Computed values

We ran r²SCAN+rVV10 on methanethiol adsorbed on bare (111) face of copper (0.88 nm² of surface per supercell) and found that its shortest distance from the molecule's S to the surface's Cu is 2.33 Å and its total Bader charge of the adsorbed molecule is 0.09 e.